Calculated properties

GGA-PBEsol gives Si2GeO6 (C222) (+2.4% biaxial strain in the (100) plane) an average of the two in-plane principal stresses (tension taken as positive) of 3.867 GPa. r²SCAN predicts that tetragonal SrBaRhO4 (I4mm) (remark: doubtful) has a net spin moment of 0.16 μB per atom. r²SCAN gives orthorhombic SnSrTi2O6 (Amm2) a frequency of the lowest Γ-point optical mode (negative values denote imaginary frequencies) of -66.85 cm-1. MACE-MPA-0 (machine-learned potential) gives CeB5C (P4mm) (remark: without LO-TO splitting) a highest phonon wavenumber at q = 0 (without LO–TO splitting) of 1363 cm-1. GGA-PBE predicts that hexagonal Ag2In (P6_3/mmc) (at 5 GPa) has an a of 4.746 angstrom, a lattice parameter c of 5.737 angstrom, a volumetric mass density of 9.811 g/cm^3, a mean nearest-neighbour distance of 2.783 angstrom, a distance from indium to the closest atom in its first coordination shell of 2.740 angstrom and a longest In bond length in the first coordination shell of 3.093 angstrom. GGA-PBEsol predicts that tetragonal KLiSe (P4/nmm) (+0.8% uniaxial strain along [100]) has a computed energy gap of 2.57 eV. DFT-LDA gives rhombohedral Zn5S3Se2 (R3m) (-1.5% biaxial strain in the (10-10) plane) a lattice parameter c of 46.30 angstrom, a volumetric mass density of 4.944 g/cm^3, a mean nearest-neighbour distance of 2.312 angstrom, a distance from selenium to the closest atom in its first coordination shell of 2.366 angstrom, a longest Se bond length in the first coordination shell of 2.395 angstrom and a perpendicular strain ε_⊥ along the (10-10) normal of 1.296 %. PET-OMat-S (machine-learned potential) predicts that a sheet of Hf3Zr2S10 (+0.5% uniaxial strain along a shortest lattice vector) has a strain energy E_s of 0.220 meV per atom and a uniaxial membrane stress (negative in compression) of 0.355 N/m.